## Fe₂Mg [P6₃/mmc, No. 194]
r2SCAN meta-GGA results
volume: 14.5 Å³/atom

## CsF₂Fe₉NaO₂₄P₆ [P1̄, No. 2]
HSE06 hybrid DFT results
calculated band gap: 3.46 eV

## AlNb₂Ta₃ [Cmmm, No. 65]
r2SCAN meta-GGA results
quadrupole coupling size (Al): 2.69 MHz
highest NQR line (Al): 0.728 MHz

## YScO3 [R-3]
r²SCAN with spin–orbit coupling results
valence spin splitting: 0.00 meV
valence spin splitting coefficient α: 0.00 eV Å
conduction spin splitting: 0.00 meV
conduction spin splitting coefficient α: 0.00 eV Å

## CaGaInPt [C2/m, No. 12]
r2SCAN meta-GGA results
shear modulus: 33.9 GPa
Young's modulus: 88.1 GPa
Poisson ratio: 0.30
density: 8.34 g/cm³
hydrostatic bulk modulus: 68.7 GPa
universal anisotropy index: 1.0

## Sr2Ag3In6 [P-62m]
r2SCAN meta-GGA results
states at the Fermi level: 0.34 per eV per atom

## GeIr₂SiSr [P4/nmm, No. 129]
r2SCAN meta-GGA results
volume: 18.1 Å³/atom

## AlCoMnPt [F4̄3m, No. 216]
r2SCAN meta-GGA results
sizes of spin moments (with spin-orbit coupling, Mn): 3.58 μB
sizes of spin moments (with spin-orbit coupling, Co): 1.49 μB
sizes of spin moments (with spin-orbit coupling, Pt): 0.24 μB
net spin moment (with spin-orbit coupling): 5.02 μB per formula unit

## Eu₄K₂Na₂O₁₃Ta₂ [C2/c, No. 15]
r2SCAN meta-GGA results
magnetisation: 0.82 T

## B₂CoFeY [I4̄m2, No. 119], 57Fe Mössbauer spectrum
r2SCAN meta-GGA results
isomer shift against α-iron (Fe): -0.20 mm/s
quadrupole splitting (Fe): 0.85 mm/s
field gradient Vzz (Fe): 5.12 ×10²¹ V/m²
field gradient's asymmetry (Fe): 0.00

## AlPd₂Sc₂ [C2/c, No. 15]
r2SCAN meta-GGA results
states at the Fermi level per eV per atom of its element (Sc 3d): 0.82
states at the Fermi level per eV per atom of its element (Pd 4d): 0.15
states at the Fermi level per eV per atom of its element (Al 3p): 0.63

## AgO₆Se₂Sr [C2/c, No. 15]
r2SCAN meta-GGA results
mean spins with what they induce (Ag): 1 μB